First-principles data

At the r2SCAN level, monoclinic Nb2WMo6 (C2/m) shows a shortest nearest-neighbor distance of 2.736 Å. At the r2SCAN level, monoclinic Sc8FeCu2 (C2/m) shows a shortest nearest-neighbor distance of 2.561 Å. At the r2SCAN level, monoclinic Mn4GaAl5 (C2/m) shows a shortest nearest-neighbor distance of 2.536 Å. According to r2SCAN, monoclinic SnTe5 (P2/m) has a shortest nearest-neighbor distance of 2.785 Å. According to r2SCAN, monoclinic Zr2NiCu (P2_1/m) has a shortest nearest-neighbor distance of 2.555 Å. At the HSE06 level, InNbO4 (P2/c) shows a shortest nearest-neighbor distance of 1.873 Å. According to r2SCAN, W6Mo (C2/m) has a shortest nearest-neighbor distance of 2.742 Å. According to r2SCAN, monoclinic NiPS (P2_1/c) has a shortest nearest-neighbor distance of 2.144 Å. At the r2SCAN level, BiIn3S6 (P21/m) shows a shortest nearest-neighbor distance of 2.510 Å. At the HSE06 level, ZrO2 (C2/m) shows a shortest nearest-neighbor distance of 2.042 Å. At the HSE06 level, monoclinic Mg3WO6 (P2_1/c) shows a shortest nearest-neighbor distance of 1.891 Å. At the PBEsol level, monoclinic CsKO (C2/m) shows a shortest nearest-neighbor distance of 2.604 Å. At the r2SCAN level, monoclinic La6Ru2Zn (C2/m) shows a shortest nearest-neighbor distance of 2.415 Å. According to HSE06, Sc4N2Se3 (C2/m) has a shortest nearest-neighbor distance of 1.984 Å. At the HSE06 level, RbAgO2 (C2/c) shows a shortest nearest-neighbor distance of 1.986 Å. At the HSE06 level, monoclinic Cu2GeO3 (Cc) shows a shortest nearest-neighbor distance of 1.722 Å.